formula  space group  functional  ionization potential [eV]
triclinic Cr1 Ge6 In14 S28 (001)  P-1  r²SCAN  4.8